crystal	system	theory	remark	site-to-site standard deviation of the initial-state Si 2p binding energy shift [eV]
Mo(110)–amorphous SiO₂–Mo(110) junction with O added at an areal density of 1.8 nm⁻²	mean line of the regular Si atoms 3 to 5.5 Å from the metal in the amorphous SiO2 in a stack	PBEsol on r2SCAN geometries	one small model of the interface; the stack has a lower, rebuilt form; the frozen core made Si's shifts 12% too large in test molecules	0.18